First-principles data

compound, space group, system, functional, lowest optical phonon at the zone centre (negative if imaginary) [cm⁻¹]
AlAs2Ga2Sb, P3m1, -3% strain applied along the [11-20] axis, PET-OMat-S+D3(BJ) (machine-learned potential), 43.30
AlCo, P2_13, -, EAM (force field), 66.86